According to r2SCAN, orthorhombic LuCoH3 (No. 63) has a net moment of 0.00 μB per atom.
According to r2SCAN+rVV10, tetragonal cadmium indium selenide (No. 121) has a lowest optical vibration at Γ of 55 cm⁻¹ and a highest vibration at Γ, with the longitudinal shift of 237 cm⁻¹.